an O vacancy near the interface of Al2O3 on Ge(001) (0.6 Å into the amorphous Al2O3 from interface 2, the lower (001) face of Ge against Al2O3, at a site bonded to 1 Al + 2 Ge, Fermi level at the VBM of Ge, against O2 molecules) was studied in r²SCAN (remark: one site in one model; not checked against measurements), where its formation energy (q = 0) equals 3.72 eV and its formation energy (q = -1) equals 4.93 eV.
aqueous-phase scission of the silicon–oxygen bond in Si(OH)2F-OSi(OH)3 (a molecular model for SiO2) by HF (1 further explicit water, etchant at 1 mol/L, associative path) was studied in LC-ωPBE-D3(BJ)/SMD//B3LYP-D4 (remark: this method missed its lab check), where its Gibbs free energy barrier at 25 °C (largest rise from the reactants or any preceding minimum) equals 58.4 kJ/mol and its log10(k_Eyring/s⁻¹) per bond at 25 °C with 1 mol/L etchant equals 2.6.
the reaction CH2OH* → CHOH* + H* on Al/Ru-terminated RuAl(110) was studied in rev-vdW-DF2 (remark: this method missed its lab check), where its reaction barrier measured from the adsorbed reactant equals 0.07 eV.
N2H4(ads) → 2 NH2(ads) on Ru(0001) with 5.9 preadsorbed O atoms per nm² (1.02 nm² cell) was studied in rev-vdW-DF2 (remark: not checked against measurements), where its reaction energy E_rxn, non-interacting separate adsorbates equals -1.06 eV.
the surface reaction AlCl3(ads) → AlCl2(ads) + Cl(ads) on Al/Ni-terminated NiAl(110) initially covered with CH2CHCH2 at 3.2 per nm² (0.94 nm² cell) was studied in harmonic transition-state theory on optB88-vdW//rev-vdW-DF2 (remark: the same calculation in rev-vdW-DF2 missed its lab check on clean surfaces' barriers; the surface itself rearranges; may be too fast, as any rise to the separated fragments isn't counted), where its log10(k_f/s⁻¹) at 200 °C equals 6.9, its log10(k_f/s⁻¹) at 300 °C equals 7.9 and its log10(k_f/s⁻¹) at 400 °C equals 8.6.
an isolated slab with 6 metal-atom layers built from bulk ferroelectric Pca21 ZrO2 in the (001) orientation (polar axis c, 1×2 cell, with 2 × (OH⁻ added on the positive face and H⁺ added on the negative face), doped with 2 La for Zr and 1 O vacancy per 53 Å² cell, dopants in the outermost cation layer at the polarization's positive face) was studied in LDA on r²SCAN+rVV10 geometries (remark: not checked against measurements; sensitive to the arrangement of H), where its vacuum-level step change ΔΔE_vac (doped minus undoped, positive minus negative side of the polarisation) equals -0.33 eV.
Within RPBE on r²SCAN geometries, Co migration by the vacancy mechanism in Mo3Si [Pm-3n] (on Mo's site, paired with a vacancy of Mo, rich limits set by the pure elements or spontaneous vacancies, ignoring other compounds) (remark: the same calculation in r2SCAN missed its lab check; an upper bound; diffusion in real samples may be far faster) is found to have a Q with thermal equilibrium vacancies (Mo-rich limit) of 3.74 eV and a Q with thermal equilibrium vacancies (Si-rich limit) of 3.34 eV.
Within r²SCAN+rVV10//rev-vdW-DF2, the reaction ScCp2Cl* + H* → ScCpCl* + CpH* on Al/Sc-terminated Al3Sc(111) precovered with 10.3 H per nm² (2.03 nm² cell) (remark: the same calculation in rev-vdW-DF2 missed its lab check on clean surfaces' barriers; only an estimate, as no saddle converged) is found to have an activation barrier from reactants adsorbed at infinite separation of 1.56 eV.
The band of the umbrella of CH3 bonded to N (one mode per cell) at the reacting site after the step (O)2Hf(NEtMe)2* + H2O → (O)2Hf(NEtMe)(OH)* + HNEtMe (earlier: Hf(NEtMe)4 binds at O-H and loses NEtMe as HNEtMe, then the grafted group loses NEtMe as HNEtMe to another O-H) on amorphous SiO2 surface carrying 4.1 × 10¹⁴ OH/cm² (1.5 nm² cell) was studied in rev-vdW-DF2 (remark: such values missed their lab check in r2SCAN+rVV10; one small patch, and a learned potential made the glass; the product may have lower forms), where its band position (harmonic approximation) equals 1399 cm^-1.
An O atom (bonded to 1 In and 2 Ga; to 2 In and 2 Ga without the defect; 2.78 Å from the defect) at an O vacancy with one H 3.3 Å away (charge -1; as H on metal; the missing O was bonded to 1 In and 2 Ga; the metals nearest to the vacant site are In at 1.5 Å, Ga at 1.7 Å, Ga at 2.7 Å, Ga at 3.5 Å and In at 3.7 Å) in a-In-Ga-O (cation ratio In:Ga = 1:1) was studied in r²SCAN (remark: such values missed their lab check; a learned potential made the glass; metals trap two of the electrons, and in HSE06 such forms are almost never as stable as charge +1), where its C_Q (e²qQ/h) of ¹⁷O equals 6.14 MHz and its η (EFG) equals 0.08.
Within r²SCAN+rVV10//rev-vdW-DF2, Rh(cyclo[CCH2CH2CHCHCH2CH2CH])(EtCp)* on Rh(100) (remark: the same calculation in rev-vdW-DF2 missed its lab check; an adsorbate's ring lies on the surface, and has nearly left its metal; some starts fell apart, so it may be short-lived) is found to have an E_f [reference phases: Rh(s), CH4(g), H2(g)] of 12.55 eV.
Within GGA-PBEsol, H diffusion along the Ir(111)/N-terminated TiN(111) coincidence interface (matched at 16:13 surface cells, rotated by 13.9°, TiN strained by 0.8% and 0.8%) (remark: the same calculation in r2SCAN missed its lab check; an idealized interface) is found to have a sum of migration energy along [-101] and any defect formation energy of 0.97 eV, a sum of migration energy along [1-21] and any defect formation energy of 0.97 eV, a change in diffusion activation energy from bulk to boundary (direction of lowest activation energy) of 0.54 eV and a Q_gb,min − Q_bulk + E_seg of -0.55 eV.
Within HSE06 on r²SCAN geometries, a Ga atom (bonded to 5 O; to 4 O without the defect; 2.76 Å from the defect) at an O vacancy holding one H (charge -1; as H on metal; the missing O was bonded to 2 In and 1 Zn; nearest metals In at 1.5 Å, In at 1.8 Å, Zn at 2.1 Å, Ga at 3.3 Å and Zn at 3.5 Å) in amorphous InGaZnO4 of low density (5.24 g/cm³) (remark: such values missed their lab check; a learned potential made the glass; it may ionize in a larger cell; metals trap two of the electrons, and in HSE06 such forms are almost never as stable as charge +1) is found to have a C_Q(⁷¹Ga) of -22.9 MHz.
The etch step (*Si)3CH + NF2(g) → (*Si)3C• + NHF2(g) (NF2• taking H) on (000-1) face of 4H-SiC with one hydrogen atom bonded to every surface carbon atom (0.98 nm² cell) was studied in HSE06-D3(BJ)//r²SCAN+rVV10 (remark: this method missed its lab check on barriers; its electronic state is in doubt; on the hexagonally stacked one of this polytype's two terraces; semilocal DFT tends to lower or remove radicals' barriers), where its E(TS) − E(adsorbed reactants) equals 0.89 eV and its overall E_a (max. rise from any state to a later one, incl. desorption) equals 1.27 eV.
Within G0W0@ωB97X-D3(BJ)//ωB97X-D3(BJ), gaseous MnH(CO) (name: carbonylhydridomanganese) (remark: not checked against measurements) is found to have a BE of occupied level 1 (levels counted from the highest, degeneracies grouped) of 7.0 eV, a BE of occupied level 2 (levels counted from the highest, degeneracies grouped) of 9.7 eV, a BE of occupied level 3 (levels counted from the highest, degeneracies grouped) of 10.1 eV, a BE of occupied level 4 (levels counted from the highest, degeneracies grouped) of 10.8 eV, a BE of occupied level 5 (levels counted from the highest, degeneracies grouped) of 11.0 eV and a BE of occupied level 6 (levels counted from the highest, degeneracies grouped) of 11.6 eV.
Within r²SCAN, gallium nitride [#216] (in shear on (111) along [1-10], other stresses relaxed) is found to have a strain along the plane normal under 1.4% shear of 0.0 %, a strain along the plane normal under 3.5% shear of 0.0 %, a strain along the plane normal under 7% shear of 0.0 %, a strain along the plane normal under 10.5% shear of 0.0 %, a strain along the plane normal under 14% shear of -0.1 % and a strain along the plane normal under 17.5% shear of -0.3 %.